DFT results

LDA (VWN) predicts that N2 Ti1 Zr1 in #166 has a density of electronic states g(E) within roughly 0.4 eV on either side of the Fermi level of 0.364 states/eV per atom.
PBEsol gives In1 P1 Pt5 in #123 a density of electronic states g(E) within roughly 0.4 eV on either side of the Fermi level of 0.237 states/eV per atom.
LDA predicts that a neutral Mo-on-Nb antisite in NbMoS2Se2 in P-6m2 (24-atom cell) (remark: doubtful) has a density of electronic states g(E) within roughly 0.4 eV on either side of the Fermi level of 0.343 states/eV per atom.
PBE+D3(BJ) gives an As substitutional on O (As(O)) (next to 3 W) in O4 V1 W1 in #187 (1-in-16 replacement) a density of electronic states g(E) within roughly 0.4 eV on either side of the Fermi level of 0.367 states/eV per atom, a spin polarization near the Fermi level of -21.08 %, a M_tot per cell of 2.039 Bohr magnetons and a highest spin magnetic moment among all atomic sites of 0.419 Bohr magnetons.